{"formula": "monoclinic Al4 Ba1 O7", "sg": "C2/c", "xc": "r2SCAN shifted to the HSE06 gap", "zero-frequency electronic refractive index": 1.62, "electronic part of the relative permittivity (εel)": 2.62, "refractive index at 589 nm": 1.63, "long-wavelength refractive-index anisotropy": 0.021, "refractive-index anisotropy at 589 nm": 0.022, "reciprocal dispersive power": 63}
{"formula": "Na6Mg(SO4)4", "sg": "P21/c", "xc": "r2SCAN shifted to the HSE06 gap", "zero-frequency electronic refractive index": 1.52, "electronic part of the relative permittivity (εel)": 2.32, "refractive index at 589 nm": 1.53, "long-wavelength refractive-index anisotropy": 0.004, "refractive-index anisotropy at 589 nm": 0.004, "reciprocal dispersive power": 86, "experimental value": "refractive index = 1.488 (vanthoffite, single crystal, at 589 nm), size of the birefringence = 0.004 (vanthoffite, single crystal, at 589 nm)"}
{"formula": "TiO(SO4)", "sg": "Pnma", "xc": "r2SCAN shifted to the HSE06 gap", "zero-frequency electronic refractive index": 1.85, "electronic part of the relative permittivity (εel)": 3.43, "refractive index at 589 nm": 1.92, "long-wavelength refractive-index anisotropy": 0.132, "refractive-index anisotropy at 589 nm": 0.161, "reciprocal dispersive power": 17}
{"formula": "rhombohedral Ag1 Cl8 K4 Na3", "sg": "R-3m", "xc": "r2SCAN+rVV10 shifted to the HSE06 gap", "zero-frequency electronic refractive index": 1.61, "electronic part of the relative permittivity (εel)": 2.60, "refractive index at 589 nm": 1.63, "long-wavelength refractive-index anisotropy": 0.002, "refractive-index anisotropy at 589 nm": 0.002, "reciprocal dispersive power": 48}
{"formula": "spinel MgAl2S4", "xc": "r2SCAN shifted to the HSE06 gap", "zero-frequency electronic refractive index": 2.28, "electronic part of the relative permittivity (εel)": 5.19, "refractive index at 589 nm": 2.35, "reciprocal dispersive power": 25, "direct-transition absorption onset at α = 1 × 10⁴ cm⁻¹ [eV]": 4.35, "calculated energy difference ΔE (absorption onset minus band gap) [eV]": 0.86}
{"formula": "rhombohedral Ag6 F8 Zn1", "sg": "R-3", "xc": "r2SCAN shifted to the HSE06 gap", "zero-frequency electronic refractive index": 1.85, "electronic part of the relative permittivity (εel)": 3.41, "refractive index at 589 nm": 1.91, "long-wavelength refractive-index anisotropy": 0.051, "refractive-index anisotropy at 589 nm": 0.062, "direct-transition absorption onset at α = 1 × 10⁴ cm⁻¹ [eV]": 2.61}
{"formula": "tetragonal Ca1 Gd1 N1 O1", "sg": "P4/mmm", "xc": "r2SCAN shifted to the HSE06 gap", "zero-frequency electronic refractive index": 2.63, "electronic part of the relative permittivity (εel)": 6.94, "refractive index at 589 nm": 2.45, "long-wavelength refractive-index anisotropy": 0.529, "refractive-index anisotropy at 589 nm": 0.047, "direct-transition absorption onset at α = 1 × 10⁴ cm⁻¹ [eV]": 0.81}
{"formula": "LaI2F", "sg": "R3m", "xc": "r2SCAN+rVV10 shifted to the HSE06 gap", "zero-frequency electronic refractive index": 2.08, "electronic part of the relative permittivity (εel)": 4.33, "refractive index at 589 nm": 2.16, "long-wavelength refractive-index anisotropy": 0.058, "refractive-index anisotropy at 589 nm": 0.065, "reciprocal dispersive power": 19}
{"formula": "monoclinic Dy2 Ho1 Na3 S6", "sg": "C2/m", "xc": "r2SCAN shifted to the HSE06 gap", "zero-frequency electronic refractive index": 2.21, "electronic part of the relative permittivity (εel)": 4.90, "refractive index at 589 nm": 2.32, "long-wavelength refractive-index anisotropy": 0.114, "refractive-index anisotropy at 589 nm": 0.141, "reciprocal dispersive power": 16}
{"formula": "monoclinic Ag2 O4 Pu1", "sg": "P2/m", "xc": "r2SCAN shifted to the HSE06 gap", "zero-frequency electronic refractive index": 2.14, "electronic part of the relative permittivity (εel)": 4.60, "refractive index at 589 nm": 2.75, "long-wavelength refractive-index anisotropy": 0.222, "refractive-index anisotropy at 589 nm": 1.363, "direct-transition absorption onset at α = 1 × 10⁴ cm⁻¹ [eV]": 1.85}
{"formula": "orthorhombic Al1 Bi1 O4", "sg": "Cmmm", "xc": "r2SCAN shifted to the HSE06 gap", "zero-frequency electronic refractive index": 2.21, "electronic part of the relative permittivity (εel)": 4.88, "refractive index at 589 nm": 2.43, "long-wavelength refractive-index anisotropy": 0.295, "refractive-index anisotropy at 589 nm": 0.411, "direct-transition absorption onset at α = 1 × 10⁴ cm⁻¹ [eV]": 2.18}
{"formula": "orthorhombic Cl5 Rb2 V1", "sg": "Fmm2", "xc": "r2SCAN+U+rVV10 shifted to the HSE06 gap", "zero-frequency electronic refractive index": 1.66, "electronic part of the relative permittivity (εel)": 2.76, "refractive index at 589 nm": 1.69, "long-wavelength refractive-index anisotropy": 0.038, "refractive-index anisotropy at 589 nm": 0.042, "reciprocal dispersive power": 31}
{"formula": "orthorhombic Ca1 O3 Pb1", "sg": "Pnma", "xc": "r2SCAN shifted to the HSE06 gap", "zero-frequency electronic refractive index": 2.27, "electronic part of the relative permittivity (εel)": 5.17, "refractive index at 589 nm": 2.62, "long-wavelength refractive-index anisotropy": 0.011, "refractive-index anisotropy at 589 nm": 0.237, "direct-transition absorption onset at α = 1 × 10⁴ cm⁻¹ [eV]": 2.10}
{"formula": "monoclinic Na3 Rb1 S2", "sg": "C2/m", "xc": "r2SCAN+rVV10 shifted to the HSE06 gap", "zero-frequency electronic refractive index": 1.89, "electronic part of the relative permittivity (εel)": 3.57, "refractive index at 589 nm": 1.98, "long-wavelength refractive-index anisotropy": 0.022, "refractive-index anisotropy at 589 nm": 0.025, "reciprocal dispersive power": 12}
{"formula": "cubic Cl6 Cr1 K2 Na1", "sg": "Fm-3m", "xc": "r2SCAN+U+rVV10 shifted to the HSE06 gap", "zero-frequency electronic refractive index": 1.73, "electronic part of the relative permittivity (εel)": 2.98, "refractive index at 589 nm": 1.76, "reciprocal dispersive power": 28, "direct-transition absorption onset at α = 1 × 10⁴ cm⁻¹ [eV]": 4.27, "calculated energy difference ΔE (absorption onset minus band gap) [eV]": 0.38}
{"formula": "monoclinic I1 Ni1 O6 Rb2", "sg": "C2/m", "xc": "r2SCAN shifted to the HSE06 gap", "zero-frequency electronic refractive index": 1.83, "electronic part of the relative permittivity (εel)": 3.34, "refractive index at 589 nm": 1.89, "long-wavelength refractive-index anisotropy": 0.304, "refractive-index anisotropy at 589 nm": 0.365, "reciprocal dispersive power": 17}
{"formula": "Li2LaYTe4", "sg": "P2/m", "xc": "r2SCAN+rVV10 shifted to the HSE06 gap", "zero-frequency electronic refractive index": 2.75, "electronic part of the relative permittivity (εel)": 7.58, "refractive index at 589 nm": 3.17, "long-wavelength refractive-index anisotropy": 0.101, "refractive-index anisotropy at 589 nm": 0.183, "direct-transition absorption onset at α = 1 × 10⁴ cm⁻¹ [eV]": 2.56}
{"formula": "orthorhombic Cl4 Cu2 K1 Li1", "sg": "I222", "xc": "r2SCAN+rVV10 shifted to the HSE06 gap", "zero-frequency electronic refractive index": 1.77, "electronic part of the relative permittivity (εel)": 3.12, "refractive index at 589 nm": 1.80, "long-wavelength refractive-index anisotropy": 0.023, "refractive-index anisotropy at 589 nm": 0.014, "reciprocal dispersive power": 29}
{"formula": "orthorhombic Cl3 I3 Ti2", "sg": "Amm2", "xc": "r2SCAN+U+rVV10 shifted to the HSE06 gap", "zero-frequency electronic refractive index": 2.14, "electronic part of the relative permittivity (εel)": 4.56, "refractive index at 589 nm": 2.33, "long-wavelength refractive-index anisotropy": 0.165, "refractive-index anisotropy at 589 nm": 0.288, "direct-transition absorption onset at α = 1 × 10⁴ cm⁻¹ [eV]": 2.24}
{"formula": "monoclinic Cl3 Cs1 Li1 Tl1", "sg": "P2_1/m", "xc": "r2SCAN+rVV10 shifted to the HSE06 gap", "zero-frequency electronic refractive index": 1.70, "electronic part of the relative permittivity (εel)": 2.90, "refractive index at 589 nm": 1.74, "long-wavelength refractive-index anisotropy": 0.029, "refractive-index anisotropy at 589 nm": 0.034, "reciprocal dispersive power": 30}
{"formula": "alpha-OsP4", "xc": "r2SCAN shifted to the HSE06 gap", "zero-frequency electronic refractive index": 3.69, "electronic part of the relative permittivity (εel)": 13.6, "refractive index at 589 nm": 4.22, "long-wavelength refractive-index anisotropy": 0.130, "refractive-index anisotropy at 589 nm": 0.307, "direct-transition absorption onset at α = 1 × 10⁴ cm⁻¹ [eV]": 1.83}
{"formula": "triclinic Au1 F16 H4 Sb2", "sg": "P-1", "xc": "r2SCAN+rVV10 shifted to the HSE06 gap", "zero-frequency electronic refractive index": 1.48, "electronic part of the relative permittivity (εel)": 2.20, "refractive index at 589 nm": 1.49, "long-wavelength refractive-index anisotropy": 0.062, "refractive-index anisotropy at 589 nm": 0.067, "reciprocal dispersive power": 64}
{"formula": "monoclinic K3 Lu1 O8 V2", "sg": "P2_1/m", "xc": "r2SCAN shifted to the HSE06 gap", "zero-frequency electronic refractive index": 1.84, "electronic part of the relative permittivity (εel)": 3.39, "refractive index at 589 nm": 1.88, "long-wavelength refractive-index anisotropy": 0.027, "refractive-index anisotropy at 589 nm": 0.027, "reciprocal dispersive power": 30}
{"formula": "hexagonal Ba1 Cu1 P1", "sg": "P-6m2", "xc": "r2SCAN shifted to the HSE06 gap", "zero-frequency electronic refractive index": 3.27, "electronic part of the relative permittivity (εel)": 10.7, "refractive index at 589 nm": 5.18, "long-wavelength refractive-index anisotropy": 0.353, "refractive-index anisotropy at 589 nm": 1.025, "direct-transition absorption onset at α = 1 × 10⁴ cm⁻¹ [eV]": 1.81}